* Zn2Fe3O6 (space group C2/m): r²SCAN+U mass per unit volume 5.63 g cm⁻³, E_hull (compound itself excluded from the hull) 115 meV atom⁻¹
* FeVN2 (space group P63/mmc): r2SCAN mass per unit volume 6.30 g cm⁻³, cohesive energy of the solid 5.33 eV atom⁻¹
* CrVO4-III: r2SCAN mass per unit volume 4.04 g cm⁻³, cohesive energy of the solid 5.75 eV atom⁻¹
* Rb3Mn2Br7 (space group I4/mmm): r2SCAN mass per unit volume 3.89 g cm⁻³, E_hull (compound itself excluded from the hull) 9 meV atom⁻¹, cohesive energy of the solid 3.14 eV atom⁻¹
* zinc-blende MnSe (space group F-43m): r2SCAN mass per unit volume 4.46 g cm⁻³, cohesive energy of the solid 3.82 eV atom⁻¹; vs experiment: MnSe (Fm-3m): cohesive energy 680 kJ/mol (heats of formation); MnSe (cubic, Fm-3m): density 5.45 g/cm³ (298 K)
* SrAlSbTe4 (space group P63mc): r2SCAN mass per unit volume 4.98 g cm⁻³, E_hull (compound itself excluded from the hull) 108 meV atom⁻¹, cohesive energy of the solid 3.17 eV atom⁻¹
* NiVF4 (space group I-4m2): r²SCAN+U mass per unit volume 3.97 g cm⁻³, E_hull (compound itself excluded from the hull) 134 meV atom⁻¹
* ReNClF5 (space group P21/m): r²SCAN+rVV10 mass per unit volume 4.48 g cm⁻³, E_hull (compound itself excluded from the hull) 110 meV atom⁻¹, cohesive energy of the solid 4.05 eV atom⁻¹
* Mn7Cl12 (space group P1): r2SCAN mass per unit volume 2.84 g cm⁻³, E_hull (compound itself excluded from the hull) 153 meV atom⁻¹, cohesive energy of the solid 3.39 eV atom⁻¹
* RbMnFeF6 (space group F-43m): r²SCAN+U mass per unit volume 3.83 g cm⁻³, E_hull (compound itself excluded from the hull) 1 meV atom⁻¹
* VWC2 (space group P-6m2): r2SCAN mass per unit volume 11.03 g cm⁻³, cohesive energy of the solid 7.33 eV atom⁻¹, density of states at the Fermi energy 0.21 per eV per atom
* ZnGeN2 (space group P-4m2): r2SCAN mass per unit volume 6.11 g cm⁻³, E_hull (compound itself excluded from the hull) 50 meV atom⁻¹, cohesive energy of the solid 4.02 eV atom⁻¹